Relaxed structures from a DFT study of Ni(CO)4 adsorbed on Al/Ni-terminated NiAl(110) precovered with 5.3 CH3 per nm²

They can include metastable forms and reference structures, such as a clean host or a free molecule. Learned potentials proposed many of the starting structures, and made any amorphous part.

A slab (Al32C9H15Ni33O4), relaxed in rev-vdW-DF2 with the first 32 atoms held:
93
Lattice="9.9787 0 0 -3.3262 9.408 0 0 0 27.5" pbc="T T F"
Ni 0 0 6
Al 2.495 0 6
Ni 4.989 0 6
Al 7.484 0 6
Al -0.832 2.352 6
Ni 1.663 2.352 6
Al 4.158 2.352 6
Ni 6.652 2.352 6
Ni -1.663 4.704 6
Al 0.832 4.704 6
Ni 3.326 4.704 6
Al 5.821 4.704 6
Al -2.495 7.056 6
Ni 0 7.056 6
Al 2.495 7.056 6
Ni 4.989 7.056 6
Al 0.832 1.176 8.037
Ni 3.326 1.176 8.037
Al 5.821 1.176 8.037
Ni 8.316 1.176 8.037
Ni 0 3.528 8.037
Al 2.495 3.528 8.037
Ni 4.989 3.528 8.037
Al 7.484 3.528 8.037
Al -0.832 5.88 8.037
Ni 1.663 5.88 8.037
Al 4.158 5.88 8.037
Ni 6.653 5.88 8.037
Ni -1.663 8.232 8.037
Al 0.832 8.232 8.037
Ni 3.326 8.232 8.037
Al 5.821 8.232 8.037
Al 4.162 2.331 9.957
Al 9.142 2.339 10.046
Al 0.829 4.724 9.992
Ni 3.331 4.682 10.004
Al 5.811 4.704 10.04
Ni 1.712 9.39 10.005
Ni 1.643 2.312 10.112
Ni 6.674 2.34 10.052
Ni 8.26 4.723 10.098
Ni -0.021 7.037 10.116
Al 2.521 7.047 10.066
Al -2.498 7.078 10.124
Al -0.812 9.405 10.057
Al 4.216 9.387 10.072
Ni 5.021 7.069 10.168
Ni 0.073 0.038 10.253
Ni 3.406 1.262 11.934
Ni 4.926 3.443 11.886
Ni 0.001 3.618 11.857
Al 5.848 1.13 12.017
Ni 8.345 1.176 12.031
Al 2.46 3.593 12.016
Ni 1.571 5.837 12.024
Al 0.956 8.222 12.012
Al 7.478 3.471 12.138
Al 4.015 5.837 12.068
Al -0.918 5.895 12.141
Ni 3.381 8.254 12.133
Ni 6.416 5.68 12.198
Al 5.905 8.213 12.205
Ni -1.443 8.409 12.197
Al 0.882 1.289 12.435
C 4.649 1.952 13.623
C 2.532 5.082 13.809
C 7.882 2.491 13.913
C 6.177 5.375 13.95
C -0.967 8.542 13.918
H 8.261 1.44 14.005
H 3.679 1.567 13.989
H 4.743 2.986 14.006
Ni -2.438 6.969 14.053
C 3.038 8.398 14.133
H 5.388 1.364 14.202
H 2.44 4.062 14.236
H 3.47 5.46 14.261
H 1.716 5.662 14.274
C 0.956 1.856 14.403
H 8.636 3.095 14.431
H 6.955 2.53 14.5
H 1.995 8.408 14.49
H 0.622 2.893 14.556
H 3.507 7.511 14.584
H 3.537 9.275 14.568
H 1.968 1.772 14.823
O 5.741 4.868 14.925
O -0.415 8.889 14.901
H 0.3 1.219 15.014
C -1.263 5.981 15.002
C 6.492 7.902 15.186
O -0.582 5.394 15.723
O 5.878 8.435 15.999

A slab (Al32C5H15Ni32), relaxed in rev-vdW-DF2 with the first 32 atoms held:
84
Lattice="9.9787 0 0 -3.3262 9.408 0 0 0 27.5" pbc="T T F"
Ni 0 0 6
Al 2.495 0 6
Ni 4.989 0 6
Al 7.484 0 6
Al -0.832 2.352 6
Ni 1.663 2.352 6
Al 4.158 2.352 6
Ni 6.652 2.352 6
Ni -1.663 4.704 6
Al 0.832 4.704 6
Ni 3.326 4.704 6
Al 5.821 4.704 6
Al -2.495 7.056 6
Ni 0 7.056 6
Al 2.495 7.056 6
Ni 4.989 7.056 6
Al 0.832 1.176 8.037
Ni 3.326 1.176 8.037
Al 5.821 1.176 8.037
Ni 8.316 1.176 8.037
Ni 0 3.528 8.037
Al 2.495 3.528 8.037
Ni 4.989 3.528 8.037
Al 7.484 3.528 8.037
Al -0.832 5.88 8.037
Ni 1.663 5.88 8.037
Al 4.158 5.88 8.037
Ni 6.653 5.88 8.037
Ni -1.663 8.232 8.037
Al 0.832 8.232 8.037
Ni 3.326 8.232 8.037
Al 5.821 8.232 8.037
Al -0.825 2.348 10.002
Al 4.16 2.338 10.01
Al 5.812 4.711 10.029
Ni 8.315 4.703 10.013
Ni 0.033 7.016 10.018
Al -2.49 7.061 10.002
Ni 4.985 7.088 10.032
Ni 1.698 9.387 10.039
Al 2.523 0.005 10.102
Ni 0.04 0.05 10.125
Ni 6.664 2.349 10.053
Al 0.837 4.666 10.093
Ni 3.317 4.658 10.089
Al 2.512 7.038 10.086
Al 4.181 9.395 10.082
Ni 1.655 2.308 10.246
Ni 6.676 5.905 11.945
Ni -1.668 8.113 11.937
Ni 8.364 1.224 11.984
Ni 3.485 1.26 12.023
Ni -0.129 3.415 11.988
Ni 5.007 3.512 11.958
Ni 1.659 5.88 12.048
Al 4.241 5.878 12.042
Al 5.891 1.128 12.056
Al 7.438 3.599 12.062
Al -0.837 5.865 12.094
Al 0.818 8.209 12.053
Al 5.841 8.221 12.113
Al 2.457 3.571 12.197
Ni 3.344 8.205 12.157
Al 0.96 1.07 12.405
C 4.734 1.935 13.712
C 8.574 2.722 13.682
H 8.488 1.659 14.006
H 4.81 3 14.02
C 2.146 4.59 13.981
H 1.716 5.628 14.018
H 3.774 1.552 14.12
H -0.452 3.096 14.107
H 7.78 3.26 14.242
C 3.08 8.264 14.169
H 5.519 1.407 14.291
C 1.143 0.854 14.424
H 3.106 4.655 14.521
H 2.046 8.432 14.518
H 1.89 0.072 14.636
H 1.443 3.994 14.583
H 3.402 7.303 14.594
H 3.712 9.053 14.603
H 0.197 0.529 14.886
H 1.468 1.78 14.927
